DFT results

- H interstitial in amorphous Ga-Zn-O (Ga:Zn = 1:5), H attached to Zn (1.62 Å) and a second Zn (1.80 Å), 2.51 Å from the closest O, charge state q = -1: r2SCAN meta-GGA (remark: a learned potential made the glass; this method's wavenumbers just missed their lab check) highest harmonic wavenumber of H 1615 1/cm, QB(H) -0.43 e
- H-occupied O vacancy in amorphous In-Zn oxide with In:Zn = 1:3, H attached to Zn (1.61 Å) and a second Zn (1.66 Å), 2.66 Å from the closest O, charge state q = +1: r2SCAN meta-GGA (remark: a learned potential made the glass; this method's wavenumbers just missed their lab check) highest harmonic wavenumber of H 1878 1/cm, QB(H) -0.44 e
- single hydrogen atom at an oxygen vacancy site in amorphous In-Ga-Zn oxide, cation ratio In:Ga:Zn = 3:2:1, H attached to Ga (1.67 Å) and a second Ga (1.70 Å), 2.23 Å from the closest O, charge state q = -1: r2SCAN meta-GGA (remark: a learned potential made the glass; this method's wavenumbers just missed their lab check) highest harmonic wavenumber of H 1700 1/cm, QB(H) -0.50 e
- single hydrogen atom at an oxygen vacancy site in amorphous In-Ga-Zn oxide, cation ratio In:Ga:Zn = 2:3:1, charge -1, H coordinated to Ga at 1.58 Å, nearest-neighbour O of H at 2.50 Å: r2SCAN meta-GGA (remark: a learned potential made the glass; this method's wavenumbers just missed their lab check) highest harmonic wavenumber of H 1844 1/cm, QB(H) -0.44 e
- H interstitial in amorphous InGaZnO4 (cooling rate 270 K/ps), H attached to Zn (1.67 Å) and a second Zn (1.71 Å), 2.46 Å from the closest O, charge state q = -1: r2SCAN meta-GGA (remark: a learned potential made the glass; this method's wavenumbers just missed their lab check) highest harmonic wavenumber of H 1419 1/cm, QB(H) -0.43 e
- interstitial H in amorphous Ga2O3, charge -1, with H bonded to Ga at 1.63 Å, Ga at 1.78 Å, and 2.38 Å from the nearest O: r2SCAN meta-GGA (remark: a learned potential made the glass; this method's wavenumbers just missed their lab check) highest harmonic wavenumber of H 1733 1/cm, QB(H) -0.48 e
- single hydrogen atom at an oxygen vacancy site in amorphous In-Ga-Zn oxide, cation ratio In:Ga:Zn = 4:2:3, Ga–H–Zn bridge in charge state -1, Ga–H 1.73 Å, H–Zn 1.75 Å, min. H···O separation 2.50 Å: r2SCAN meta-GGA (remark: a learned potential made the glass; this method's wavenumbers just missed their lab check) highest harmonic wavenumber of H 1383 1/cm, QB(H) -0.50 e
- an O vacancy holding one H in amorphous In-Ga-Zn oxide (In:Ga:Zn = 3:1:2), charge -1, with H bonded to Ga at 1.64 Å, In at 2.16 Å, and 2.42 Å from the nearest O: r2SCAN meta-GGA (remark: a learned potential made the glass; this method's wavenumbers just missed their lab check) highest harmonic wavenumber of H 1578 1/cm, QB(H) -0.48 e
- H interstitial in amorphous In-Sn-O (In:Sn = 9:1), H attached to In (1.89 Å) and a second In (2.17 Å), 2.50 Å from the closest O, charge state q = -1: r2SCAN meta-GGA (remark: a learned potential made the glass; this method's wavenumbers just missed their lab check) highest harmonic wavenumber of H 1300 1/cm, QB(H) -0.47 e
- single hydrogen atom at an oxygen vacancy site in amorphous In-Ga-Zn oxide, cation ratio In:Ga:Zn = 1:3:6, Ga–H–Zn bridge in charge state +1, Ga–H 1.62 Å, H–Zn 1.77 Å, min. H···O separation 2.66 Å: r2SCAN meta-GGA (remark: a learned potential made the glass; this method's wavenumbers just missed their lab check) highest harmonic wavenumber of H 1748 1/cm, QB(H) -0.45 e
- an O vacancy holding one H in amorphous In2O3, charge +1, with H bonded to In at 1.91 Å, In at 2.08 Å, and 2.65 Å from the nearest O: r2SCAN meta-GGA (remark: a learned potential made the glass; this method's wavenumbers just missed their lab check) highest harmonic wavenumber of H 1271 1/cm, QB(H) -0.50 e
- H-occupied O vacancy in amorphous Ga-Zn oxide with Ga:Zn = 2:1, Ga–H–Zn bridge in charge state +1, Ga–H 1.59 Å, H–Zn 1.92 Å, min. H···O separation 2.46 Å: r2SCAN meta-GGA (remark: a learned potential made the glass; this method's wavenumbers just missed their lab check) highest harmonic wavenumber of H 1863 1/cm, QB(H) -0.44 e
- H-occupied O vacancy in amorphous Ga-Zn oxide with Ga:Zn = 1:2, H attached to Zn (1.68 Å) and a second Zn (1.72 Å), 2.94 Å from the closest O, charge state q = +1: r2SCAN meta-GGA (remark: a learned potential made the glass; this method's wavenumbers just missed their lab check) highest harmonic wavenumber of H 1522 1/cm, QB(H) -0.44 e
- H interstitial in amorphous In-Ga-O (In:Ga = 1:2), H attached to Ga (1.53 Å) and a second Ga (1.89 Å), 2.31 Å from the closest O, charge state q = -1: r2SCAN meta-GGA (remark: a learned potential made the glass; this method's wavenumbers just missed their lab check) highest harmonic wavenumber of H 2130 1/cm, QB(H) -0.42 e
- single hydrogen atom at an oxygen vacancy site in amorphous In-Ga-Zn oxide, cation ratio In:Ga:Zn = 3:1:1, In–H–Zn bridge in charge state -1, In–H 1.81 Å, H–Zn 1.82 Å, min. H···O separation 2.45 Å: r2SCAN meta-GGA (remark: a learned potential made the glass; this method's wavenumbers just missed their lab check) highest harmonic wavenumber of H 1477 1/cm, QB(H) -0.41 e
- single hydrogen atom at an oxygen vacancy site in amorphous In-Ga-Zn oxide, cation ratio In:Ga:Zn = 4:1:1, H attached to In (1.80 Å) and a second In (2.36 Å), 2.52 Å from the closest O, charge state q = +1: r2SCAN meta-GGA (remark: a learned potential made the glass; this method's wavenumbers just missed their lab check) highest harmonic wavenumber of H 1497 1/cm, QB(H) -0.45 e
- interstitial H in amorphous In-Ga-Zn oxide (In:Ga:Zn = 1:4:1), charge -1, with H bonded to Zn at 1.78 Å, In at 1.87 Å, and 2.52 Å from the nearest O: r2SCAN meta-GGA (remark: a learned potential made the glass; this method's wavenumbers just missed their lab check) highest harmonic wavenumber of H 1387 1/cm, QB(H) -0.44 e
- H_i defect in amorphous In-Ga-Zn oxide, cation ratio In:Ga:Zn = 5:1:3, In–H–Zn bridge in charge state -1, In–H 1.78 Å, H–Zn 1.86 Å, min. H···O separation 2.48 Å: r2SCAN meta-GGA (remark: a learned potential made the glass; this method's wavenumbers just missed their lab check) highest harmonic wavenumber of H 1600 1/cm, QB(H) -0.39 e
- interstitial H in amorphous In-Si oxide (In:Si = 5:1), charge -1, with H bonded to In at 1.79 Å, In at 2.35 Å, and 2.50 Å from the nearest O: r2SCAN meta-GGA (remark: a learned potential made the glass; this method's wavenumbers just missed their lab check) highest harmonic wavenumber of H 1555 1/cm, QB(H) -0.41 e
- an O vacancy holding one H in amorphous In-Ga-Zn oxide (In:Ga:Zn = 2:1:2), charge +1, with H bonded to In at 1.76 Å, and 2.65 Å from the nearest O: r2SCAN meta-GGA (remark: a learned potential made the glass; this method's wavenumbers just missed their lab check) highest harmonic wavenumber of H 1632 1/cm, QB(H) -0.39 e
- interstitial H in amorphous In-Ga-Zn oxide (In:Ga:Zn = 2:1:3), charge -1, with H bonded to Zn at 1.66 Å, Zn at 1.78 Å, Zn at 1.86 Å, and 2.61 Å from the nearest O: r2SCAN meta-GGA (remark: a learned potential made the glass; this method's wavenumbers just missed their lab check) highest harmonic wavenumber of H 1515 1/cm, QB(H) -0.44 e
- H interstitial in amorphous In-W-O (In:W = 14:1), H attached to In (1.72 Å) and a second In (2.42 Å), 2.17 Å from the closest O, charge state q = -1: r2SCAN meta-GGA (remark: a learned potential made the glass; this method's wavenumbers just missed their lab check) highest harmonic wavenumber of H 1765 1/cm, QB(H) -0.30 e
- an O vacancy holding one H in amorphous In-Ga-Zn oxide (In:Ga:Zn = 2:1:1), charge -1, with H bonded to In at 1.82 Å, In at 2.07 Å, and 2.61 Å from the nearest O: r2SCAN meta-GGA (remark: a learned potential made the glass; this method's wavenumbers just missed their lab check) highest harmonic wavenumber of H 1464 1/cm, QB(H) -0.42 e
- H interstitial in amorphous In-Zn-O (In:Zn = 2:1), H attached to In (1.99 Å) and a second In (2.06 Å), 2.58 Å from the closest O, charge state q = -1: r2SCAN meta-GGA (remark: a learned potential made the glass; this method's wavenumbers just missed their lab check) highest harmonic wavenumber of H 1160 1/cm, QB(H) -0.48 e
- H_i defect in amorphous In-Ga-Zn oxide, cation ratio In:Ga:Zn = 1:1:2, Zn–H–In bridge in charge state -1, Zn–H 1.54 Å, H–In 1.97 Å, min. H···O separation 2.53 Å: r2SCAN meta-GGA (remark: a learned potential made the glass; this method's wavenumbers just missed their lab check) highest harmonic wavenumber of H 1998 1/cm, QB(H) -0.41 e
- H interstitial in amorphous In-Ga-O (In:Ga = 1:1), charge -1, H coordinated to In at 1.77 Å, nearest-neighbour O of H at 2.58 Å: r2SCAN meta-GGA (remark: a learned potential made the glass; this method's wavenumbers just missed their lab check) highest harmonic wavenumber of H 1583 1/cm, QB(H) -0.41 e
- H-occupied O vacancy in amorphous In-Zn oxide with In:Zn = 1:5, net charge +1, H bridging three Zn atoms at 1.77, 1.79 and 1.89 Å, minimum H–O separation 2.66 Å: r2SCAN meta-GGA (remark: a learned potential made the glass; this method's wavenumbers just missed their lab check) highest harmonic wavenumber of H 1290 1/cm, QB(H) -0.47 e
- H interstitial in amorphous In-Ga-O (In:Ga = 2:1), charge -1, H coordinated to Ga at 1.60 Å, nearest-neighbour O of H at 2.45 Å: r2SCAN meta-GGA (remark: a learned potential made the glass; this method's wavenumbers just missed their lab check) highest harmonic wavenumber of H 1728 1/cm, QB(H) -0.44 e
- H-occupied O vacancy in amorphous Ga-Zn oxide with Ga:Zn = 1:1, Ga–H–Zn bridge in charge state +1, Ga–H 1.60 Å, H–Zn 1.73 Å, min. H···O separation 2.68 Å: r2SCAN meta-GGA (remark: a learned potential made the glass; this method's wavenumbers just missed their lab check) highest harmonic wavenumber of H 1855 1/cm, QB(H) -0.42 e
- H interstitial in amorphous In-Ga-O (In:Ga = 3:1), H attached to In (1.89 Å) and a second In (2.04 Å), 2.52 Å from the closest O, charge state q = -1: r2SCAN meta-GGA (remark: a learned potential made the glass; this method's wavenumbers just missed their lab check) highest harmonic wavenumber of H 1410 1/cm, QB(H) -0.46 e
- an O vacancy holding one H in amorphous In-Ga-Zn oxide (In:Ga:Zn = 1:3:2), charge -1, with H bonded to Ga at 1.55 Å, and 2.49 Å from the nearest O: r2SCAN meta-GGA (remark: a learned potential made the glass; this method's wavenumbers just missed their lab check) highest harmonic wavenumber of H 1954 1/cm, QB(H) -0.40 e
- single hydrogen atom at an oxygen vacancy site in amorphous In-Ga-Zn oxide, cation ratio In:Ga:Zn = 5:1:6, net charge -1, H bridging three Zn atoms at 1.71, 1.73 and 2.08 Å, minimum H–O separation 2.72 Å: r2SCAN meta-GGA (remark: a learned potential made the glass; this method's wavenumbers just missed their lab check) highest harmonic wavenumber of H 1357 1/cm, QB(H) -0.47 e